First-principles data

At the DFT (r2SCAN) level, Li2MnBr4 in Cmmm shows a formation energy of -1.52 eV/atom.